DFT results

PBEsol predicts that the B_Ge defect in calcium metagermanate perovskite (space group Pnma) (1 in 8) (remark: doubtful) has a calculated maximum gap around the Fermi energy of 1.258 eV. r2SCAN predicts that a (0001)-oriented Na₂Li₂PbSb₂ surface (space group R3̄m) (8.4 Å film) has an electron affinity χ of 1.69 eV. SCAN+rVV10 gives a (100)-oriented LaIrGa₃ surface (space group I4mm) (4.3 Å film) a workfunction of 3.82 eV. r2SCAN gives the Sn_Al defect in normal spinel nickel aluminate (1 in 16) (remark: doubtful: the cells may be in different spin or electronic states, so their differences needn't come from the stated change) a density of electronic states g(E) within roughly 0.4 eV on either side of the Fermi level of 0.218 states/eV per atom and a maximum local spin moment of 1.607 μB. r2SCAN gives the neutral Ca_Co defect in CaLaCo₄ (space group F4̄3m) (24-atom cell, from the pure elements) a formation energy of 1.76 eV. r2SCAN gives a (100)-oriented RhCoP surface (space group P4/nmm) (3.5 Å film) a workfunction of 4.76 eV. r2SCAN predicts that a (112̄0)-oriented K₂PdNiH₆ surface (space group P3̄m1) (11.2 Å film) has a surface formation energy of 0.36 J m⁻². r2SCAN predicts that the Pd_Cu defect in La₂CuIn₇ (space group P4mm) (1 in 4) has a lattice parameter a of 4.692 Å, a cell length c of 11.78 Å, a mean dopant–neighbour distance over the 5 closest atoms of 2.651 Å and a relative change in volume per atom of 0.471 %. r2SCAN gives calcium zirconate (space group Cmcm) a directionally averaged hole effective mass (harmonic mean) of 0.991 m0. LDA gives the neutral Vac_Si defect (site 3 of 4) in Ir₃RhSi₄ (space group Pm) (32-atom cell, from the pure elements) (remark: doubtful: it includes the strain energy of another functional's geometry) a formation energy of 4.06 eV. r2SCAN+rVV10 predicts that the neutral Arᵢ defect in BaN₃Cl (space group P2₁/m) (30-atom cell, from the pure elements) has a formation energy of 2.04 eV. PET-OMat-S (machine-learned potential) gives InGa2AsSb2 (space group Imm2) a ΔHf of -0.18 eV/atom. vdW-DF-cx predicts that LuScO3 (space group P63/mmc) has a conduction-band effective mass of 0.88 m0. r2SCAN predicts that a (100)-oriented Cd₆S₅Te surface (space group C2) (18.9 Å film) has a calculated lowest direct bandgap of 1.550 eV. SevenNet-0 (machine-learned potential) predicts that Ca₅N₂Se₂ (space group C2/m) has a volume per atom of 22.3 A^3/atom. r2SCAN predicts that the In_Fe defect in cubic strontium ferrate(IV) (1 in 7) has a density of electronic states g(E) within roughly 0.4 eV on either side of the Fermi level of 0.103 states/eV per atom, a near-EF spin polarization of 54.10 %, a total magnetization of the cell of 23 μB and a maximum local spin moment of 3.164 μB.